orthorhombic ordered Sr0.75Ca0.25Si2 (space group C222)
functional: r2SCAN
mass density: 3.278 g/cc
mean NN distance: 2.600 Å
cell parameter a: 6.233 Å
b lattice parameter: 13.74 Å
c-axis lattice parameter: 6.242 Å
mean bond length at the Sr site for 12-fold coordination: 3.279 Å

Pt2LiAg3H4 (space group C2)
functional: LDA
cell volume per atom: 10.7 Å3/atom